We ran r2SCAN+D4 on the neutral phosphorus vacancy (site 1 of 2) in monoclinic Al3N2P (space group Cm) (36-atom cell, from the pure elements) and found that its defect formation enthalpy ΔHf is 2.00 eV.
When a copper dopant on a palladium site (site 2 of 3) in tetragonal La2Pd4AgSi3 (space group P-4m2) (1 in 16) is calculated with PBEsol, the density of states within about 0.4 eV of the Fermi energy is 0.563 states/eV per atom.
When a (110)-oriented cubic NbIrCuAl surface (space group F-43m) (8.7 Å film) is calculated with WC, the E_vac − EF is 4.53 eV.
When a (11-20)-oriented hexagonal TiNb2N3 surface (space group P-6m2) (7.3 Å film) is calculated with r²SCAN, the density of states within about 0.2 eV of the Fermi energy is 0.435 states/eV per atom.